a free-standing (010) film of 6 cation layers cut from non-polar orthorhombic (Pbcn) Hf0.5Zr0.5O2, indexed on a 4.9 × 5.7 × 5.2 Å cell, Hf and Zr in alternate planes, with 1 H2O taken up on each face per 26 Å² cell / r2SCAN+rVV10 (remark: not checked against measurements; it may have no barrier to the lower form; only metastable) / in-plane surface stress τ in the direction of the 4.95 Å cell vector (positive in tension) -0.39 N/m / surface stress in the in-plane direction orthogonal to the 4.95 Å edge of the surface cell (positive values tensile) -0.60 N/m / absolute shear surface stress along the 4.95 Å lattice vector 0.66 N/m